Calculated properties

Q: What does r2SCAN+U give for ZnNi₃B₄O₁₀ in #1?
A: The volume per atom is 9 Å³/atom.

Task: estimate the r²SCAN result for CaScCu₂Ga₂ in #164.
Answer: absorption cross section per unit volume of a small sphere in water from 400 to 700 nm 19 μm²/μm³ and absorption cross section per unit volume of a small sphere in water from 700 to 1350 nm 6.3 μm²/μm³